Relaxed structures from a DFT study of Ga on Si's site next to Si on C's site in SiC (P63mc); 4H polytype

They can include metastable forms, forms that only their symmetry keeps from distorting, and reference structures, such as a clean host or a free molecule. Many lattices were held, and may come from another functional. Learned potentials proposed many of the starting structures, and made any amorphous part.

A supercell with the defect (47 C, 1 Ga and 48 Si atoms, net moment 1 μB), relaxed in r2SCAN:
96
Lattice="9.2337 5.3311 0 -9.2337 5.3311 0 0 5.3311 10.0772" pbc="T T T"
Si -0.001 0.007 0.002
Si -4.617 2.666 0.002
Si 0.001 5.337 0.002
C 2.952 5.401 1.841
C 6.279 5.394 1.839
C -1.541 2.67 1.882
C 1.459 2.672 1.891
C -6.178 5.287 1.892
C -3.053 5.28 1.892
C -0.016 5.331 1.892
Si -4.613 7.971 1.855
C -1.459 8 1.892
C 1.543 8.005 1.882
C 4.616 7.995 1.894
C 0.014 10.663 1.893
Si -0.039 1.771 2.518
Si -4.615 4.44 2.531
Si -1.523 4.418 2.521
Si 1.516 4.45 2.524
Si 0.041 7.104 2.519
Si 3.056 7.131 2.511
Si 6.176 7.129 2.512
Si -1.515 9.778 2.523
Si 1.524 9.753 2.523
Ga 4.612 4.766 2.645
Si -6.381 7.013 2.625
Si -2.855 7.004 2.621
C -1.534 4.43 4.416
C 1.539 4.434 4.418
C 0.007 7.099 4.413
C 3.077 7.101 4.411
C 6.159 7.1 4.411
C -1.537 9.764 4.418
C 1.536 9.762 4.417
C 4.618 9.776 4.422
C -0.004 12.43 4.412
C -6.196 7.087 4.481
C -3.036 7.085 4.48
C -4.617 9.782 4.57
Si 0.003 5.326 5.04
Si 1.537 7.986 5.035
Si 4.617 7.991 5.03
Si 7.698 7.986 5.034
Si -0.002 10.657 5.04
Si -3.068 5.317 5.058
Si 3.064 5.328 5.07
Si -7.716 7.998 5.067
Si -4.616 7.987 5.052
Si -1.518 7.997 5.065
Si 3.069 10.648 5.058
Si -3.063 10.658 5.069
C -0.002 5.333 6.926
C -4.617 7.984 6.942
C -1.531 8.004 6.94
C 1.526 7.991 6.913
C 4.616 7.994 6.922
C -6.179 10.663 6.942
C -3.056 10.663 6.941
C 0 10.664 6.926
C 3.074 10.665 6.927
C 6.158 10.665 6.927
C -1.527 13.322 6.913
C 1.529 13.336 6.941
Si 3.049 8.895 7.517
Si 6.183 8.894 7.516
Si -4.618 11.526 7.521
Si -1.534 6.226 7.554
Si 1.529 6.225 7.565
Si -6.158 8.884 7.564
Si -3.078 8.884 7.563
Si 0 8.893 7.562
Si 4.616 11.545 7.565
Si -1.533 11.555 7.565
Si 1.531 11.558 7.554
Si -0.004 14.224 7.563
C -1.527 6.234 9.436
C 3.033 8.913 9.384
C 6.2 8.912 9.384
C -4.617 11.519 9.399
C 1.525 11.566 9.437
C 1.535 6.228 9.459
C -6.156 8.889 9.457
C -3.079 8.888 9.456
C -0.002 8.896 9.454
C 4.616 11.549 9.458
C -1.538 11.558 9.458
C 0 14.227 9.454
Si 4.617 8.021 9.784
Si -1.537 8.002 10.07
Si 1.531 8.001 10.073
Si -6.161 10.667 10.072
Si -3.073 10.665 10.073
Si 3.059 10.677 10.06
Si 6.174 10.676 10.058
Si -1.531 13.331 10.074
Si 1.538 13.334 10.07

A supercell with the defect (47 C, 1 Ga and 48 Si atoms, net moment 1 μB), relaxed in HSE06:
96
Lattice="9.2337 5.3311 0 -9.2337 5.3311 0 0 5.3311 10.0772" pbc="T T T"
Si -0.001 0.007 0.002
Si -4.617 2.666 0.002
Si 0.001 5.338 0.002
C 2.953 5.4 1.841
C 6.278 5.394 1.839
C -1.541 2.671 1.882
C 1.458 2.672 1.891
C -6.178 5.287 1.893
C -3.053 5.281 1.893
C -0.016 5.332 1.893
Si -4.613 7.963 1.851
C -1.458 8.001 1.892
C 1.542 8.006 1.882
C 4.616 7.994 1.894
C 0.014 10.663 1.894
Si -0.04 1.771 2.518
Si -4.615 4.441 2.531
Si -1.523 4.418 2.521
Si 1.515 4.449 2.524
Si 0.043 7.103 2.518
Si 3.055 7.132 2.51
Si 6.177 7.13 2.511
Si -1.514 9.778 2.523
Si 1.524 9.752 2.522
Ga 4.612 4.775 2.649
Si -6.384 7.011 2.627
Si -2.85 7.003 2.623
C -1.534 4.43 4.416
C 1.539 4.433 4.418
C 0.006 7.098 4.412
C 3.077 7.1 4.411
C 6.158 7.1 4.411
C -1.537 9.764 4.418
C 1.536 9.762 4.416
C 4.618 9.775 4.423
C -0.003 12.429 4.412
C -6.195 7.087 4.482
C -3.037 7.085 4.481
C -4.617 9.782 4.571
Si 0.003 5.325 5.04
Si 1.537 7.986 5.034
Si 4.617 7.99 5.03
Si 7.698 7.985 5.033
Si -0.002 10.656 5.04
Si -3.068 5.316 5.058
Si 3.064 5.327 5.071
Si -7.716 7.998 5.067
Si -4.616 7.986 5.051
Si -1.517 7.997 5.066
Si 3.069 10.647 5.058
Si -3.063 10.658 5.07
C -0.002 5.333 6.926
C -4.617 7.984 6.942
C -1.531 8.005 6.941
C 1.525 7.991 6.913
C 4.616 7.994 6.923
C -6.18 10.663 6.943
C -3.056 10.663 6.942
C 0 10.664 6.926
C 3.074 10.665 6.927
C 6.159 10.665 6.927
C -1.526 13.322 6.912
C 1.529 13.336 6.942
Si 3.048 8.895 7.516
Si 6.183 8.895 7.515
Si -4.618 11.525 7.521
Si -1.534 6.226 7.554
Si 1.529 6.225 7.566
Si -6.158 8.884 7.564
Si -3.078 8.884 7.563
Si 0.001 8.893 7.563
Si 4.616 11.545 7.565
Si -1.532 11.556 7.566
Si 1.531 11.558 7.554
Si -0.004 14.224 7.563
C -1.527 6.234 9.436
C 3.032 8.914 9.383
C 6.201 8.912 9.383
C -4.617 11.52 9.398
C 1.525 11.566 9.436
C 1.535 6.228 9.459
C -6.156 8.889 9.457
C -3.079 8.889 9.457
C -0.001 8.896 9.454
C 4.616 11.55 9.458
C -1.537 11.559 9.458
C -0.001 14.228 9.454
Si 4.617 8.023 9.776
Si -1.537 8.002 10.069
Si 1.531 8.001 10.074
Si -6.161 10.667 10.072
Si -3.073 10.666 10.072
Si 3.059 10.677 10.06
Si 6.175 10.676 10.058
Si -1.531 13.331 10.074
Si 1.538 13.334 10.07

A supercell with the defect (47 C, 1 Ga and 48 Si atoms, net moment 1 μB), relaxed in PBEsol:
96
Lattice="9.2337 5.3311 0 -9.2337 5.3311 0 0 5.3311 10.0772" pbc="T T T"
Si -0.002 0.006 0.003
Si -4.617 2.666 0.001
Si 0.001 5.337 0.002
C 2.955 5.4 1.843
C 6.276 5.391 1.84
C -1.542 2.668 1.881
C 1.458 2.674 1.89
C -6.175 5.287 1.891
C -3.054 5.278 1.891
C -0.016 5.331 1.892
Si -4.611 7.983 1.856
C -1.458 8.002 1.891
C 1.544 8.005 1.881
C 4.616 7.995 1.894
C 0.014 10.663 1.894
Si -0.04 1.77 2.519
Si -4.615 4.441 2.531
Si -1.523 4.417 2.522
Si 1.516 4.449 2.525
Si 0.043 7.103 2.519
Si 3.058 7.132 2.513
Si 6.173 7.13 2.514
Si -1.515 9.777 2.524
Si 1.523 9.753 2.523
Si -6.384 7.01 2.627
Si -2.851 7 2.622
Ga 4.61 4.775 2.65
C -1.534 4.43 4.415
C 1.539 4.433 4.418
C 0.006 7.099 4.412
C 3.077 7.101 4.411
C 6.159 7.1 4.411
C -1.537 9.764 4.417
C 1.536 9.762 4.416
C 4.618 9.775 4.422
C -0.002 12.429 4.411
C -6.194 7.088 4.482
C -3.037 7.085 4.481
C -4.617 9.784 4.568
Si 0.002 5.326 5.04
Si -4.615 7.986 5.047
Si 1.537 7.986 5.034
Si 4.617 7.99 5.031
Si 7.699 7.986 5.033
Si -0.001 10.657 5.04
Si -3.068 5.316 5.058
Si 3.062 5.329 5.07
Si -7.716 7.999 5.067
Si -1.517 7.998 5.066
Si 3.07 10.647 5.058
Si -3.062 10.659 5.069
C -0.003 5.333 6.925
C -4.618 7.985 6.939
C -1.531 8.005 6.942
C 1.524 7.991 6.913
C 4.616 7.994 6.925
C -6.182 10.663 6.942
C -3.055 10.663 6.941
C 0.001 10.663 6.926
C 3.074 10.666 6.927
C 6.158 10.665 6.927
C -1.526 13.321 6.912
C 1.529 13.336 6.943
Si 3.048 8.895 7.515
Si 6.183 8.894 7.515
Si -4.618 11.524 7.518
Si -1.535 6.226 7.554
Si 1.528 6.225 7.567
Si -6.158 8.884 7.563
Si -3.079 8.884 7.563
Si 0.001 8.893 7.563
Si 4.615 11.546 7.565
Si -1.531 11.556 7.566
Si 1.531 11.558 7.554
Si -0.004 14.225 7.564
C -1.528 6.233 9.437
C 3.031 8.914 9.384
C 6.202 8.912 9.384
C -4.617 11.516 9.397
C 1.525 11.565 9.437
C 1.534 6.228 9.46
C -6.155 8.889 9.456
C -3.08 8.888 9.456
C -0.001 8.896 9.455
C 4.616 11.549 9.458
C -1.538 11.558 9.459
C -0.001 14.227 9.455
Si 4.617 8.019 9.776
Si -1.538 8.001 10.069
Si 1.532 8.001 10.074
Si -6.16 10.667 10.071
Si -3.074 10.665 10.073
Si 3.06 10.676 10.06
Si 6.173 10.674 10.058
Si -1.532 13.331 10.075
Si 1.538 13.334 10.07

A supercell with the defect (47 C, 1 Ga and 48 Si atoms, net moment 1 μB), relaxed in RPBE:
96
Lattice="9.2337 5.3311 0 -9.2337 5.3311 0 0 5.3311 10.0772" pbc="T T T"
Si -0.002 0.007 0.002
Si -4.617 2.666 0.002
Si 0.001 5.338 0.002
C 2.948 5.402 1.839
C 6.283 5.394 1.836
C -1.541 2.67 1.881
C 1.458 2.674 1.89
C -6.175 5.286 1.891
C -3.055 5.278 1.891
C -0.017 5.332 1.892
Si -4.612 7.974 1.854
C -1.458 8.002 1.891
C 1.543 8.006 1.881
C 4.616 7.994 1.894
C 0.015 10.664 1.893
Si -0.039 1.77 2.519
Si -4.615 4.441 2.531
Si -1.524 4.418 2.522
Si 1.515 4.449 2.524
Si 0.042 7.103 2.519
Si 3.057 7.132 2.512
Si 6.175 7.13 2.513
Si -1.514 9.777 2.524
Si 1.524 9.754 2.524
Ga 4.611 4.772 2.649
Si -6.384 7.011 2.627
Si -2.852 7.001 2.622
C -1.534 4.43 4.416
C 1.539 4.433 4.417
C 0.006 7.098 4.412
C 3.077 7.1 4.411
C 6.159 7.1 4.411
C -1.537 9.764 4.417
C 1.536 9.762 4.416
C 4.618 9.775 4.422
C -0.003 12.429 4.412
C -6.194 7.087 4.483
C -3.038 7.085 4.481
C -4.617 9.782 4.576
Si 0.003 5.326 5.04
Si -4.615 7.985 5.048
Si 1.537 7.986 5.034
Si 4.617 7.99 5.03
Si 7.698 7.985 5.033
Si -0.002 10.656 5.04
Si -3.068 5.315 5.058
Si 3.062 5.328 5.071
Si -7.716 7.999 5.067
Si -1.517 7.998 5.065
Si 3.069 10.647 5.058
Si -3.061 10.659 5.07
C -0.002 5.333 6.925
C -4.618 7.984 6.941
C -1.531 8.005 6.941
C 1.525 7.99 6.913
C 4.616 7.994 6.924
C -6.182 10.663 6.944
C -3.055 10.663 6.943
C 0 10.663 6.926
C 3.074 10.666 6.928
C 6.158 10.665 6.928
C -1.526 13.321 6.912
C 1.529 13.336 6.942
Si 3.049 8.895 7.515
Si 6.183 8.894 7.515
Si -4.618 11.525 7.52
Si -1.534 6.226 7.553
Si 1.528 6.225 7.567
Si -6.157 8.884 7.564
Si -3.079 8.884 7.563
Si 0.001 8.893 7.563
Si 4.615 11.545 7.566
Si -1.531 11.556 7.567
Si 1.531 11.558 7.553
Si -0.004 14.225 7.564
C -1.526 6.234 9.435
C 3.031 8.914 9.384
C 6.202 8.912 9.384
C -4.617 11.516 9.398
C 1.525 11.566 9.435
C 1.535 6.228 9.46
C -6.155 8.889 9.457
C -3.08 8.888 9.456
C -0.001 8.897 9.454
C 4.616 11.549 9.458
C -1.538 11.559 9.459
C -0.001 14.228 9.454
Si 4.617 8.02 9.776
Si -1.537 8.002 10.069
Si 1.532 8.001 10.074
Si -6.16 10.667 10.071
Si -3.073 10.666 10.073
Si 3.059 10.676 10.058
Si 6.174 10.675 10.056
Si -1.532 13.331 10.075
Si 1.538 13.334 10.069
